Computed values

amorphous SiO2 surface carrying 4.1 × 10¹⁴ OH/cm², band of the O-H stretch of OH bonded to Si (one mode per cell) at the reacting site before the step O-H* + O-Hf(OH)3* → (O)2Hf(OH)2* + H2O (earlier: HfCl4 binds at O-H and loses Cl as HCl, then H2O replaces the grafted group's Cl with OH, releasing HCl (three times)), in-plane cell area of 1.5 nm²
functional: PBEsol
remark: not checked against measurements; one small patch, and a learned potential made the glass
infrared intensity (per cell, field normal to the surface): 21 km/mol